First-principles data

formula  symmetry  method  B_0 [GPa]
Cu3FeS4  I-42m, No. 121  r2SCAN  86
BaNd2S4  Pnma, No. 62  r²SCAN+rVV10  46
Sr2Pt2Cd  Immm, No. 71  r2SCAN  69
Al2CS  P-4m2, No. 115  r2SCAN  122